AM05 run on diamond cubic elemental tin, uniaxial strain ∥ [110]: -0.8% finished: calculated band gap = 0.00 eV [observed: unstrained Sn (α (gray tin), Fd-3m): band gap 0.0 eV (zero-gap)]
DFT-PBE run on Ir2Sb in Fm-3m finished: calculated band gap = 0.00 eV